Task: estimate the r²SCAN result for tetragonal MgPb2Ge2O7 [No. 113].
Answer: V/N 15.3 Å³/atom

Task: estimate the r²SCAN result for tetragonal PdCaSi3 [No. 107].
Answer: V/N 17.6 Å³/atom